DFT results

Q: What does PET-OMat-S+D3(BJ) (machine-learned potential) give for η-Zr4Ru2N (at 8 gigapascals)?
A: The average volume per atom is 15.8 Å³/atom.